- orthorhombic ZrIrSi [Pnma]: time-dependent r2SCAN main EELS peak energy (TDDFT) 21.2 eV
- β-GaO(OH) [Pmn21]: r2SCAN+rVV10 calculated density 5.46 g cm⁻³, energy above the convex hull of competing phases 10 meV atom⁻¹, cohesive energy (E_coh) 4.54 eV/atom; vs observed: GaO(OH) (phase not stated): density = 5.23 g/cm³ (orthorhombic)